Simulation summary

Q: What does MS2 give for a two-dimensional crystal of PtS₂ (platinum(IV) sulfide)?
A: The lowest optical phonon at the zone centre (negative if imaginary) is 306.4 cm⁻¹.

Q: What does DFT-PBEsol give for GeSi₂ (I4̄m2, tetragonal) (ε_biax = +0.5% in the (001) plane)?
A: The lowest optical phonon at the zone centre (negative if imaginary) is 93.46 cm⁻¹.

Q: What does EAM (force field) give for Ta3Ag (Pm-3m)?
A: The lowest optical phonon at the zone centre (negative if imaginary) is 93.43 cm⁻¹.

Task: estimate the DFT-PBEsol result for NbTe4 (P4/mcc).
Answer: lowest optical phonon at the zone centre (negative if imaginary) 37.04 cm⁻¹